Formula  Symmetry  Functional  Mean separation ⟨d⟩ between niobium and its 9 closest neighbors [Å]
Nb2As3P  C2/m  PBE  2.723